Computed values

SOGGA gives AlBiS [Cmc21] (-2% biaxial strain in the (001) plane) (remark: doubtful) a total energy per atom referenced to zero strain of 6.448 meV per atom.

r2SCAN+D3(BJ) gives Mo3S4Se2 [Cm] (at 2 GPa) a reciprocal of the direction-averaged inverse hole effective mass of 0.691 m0.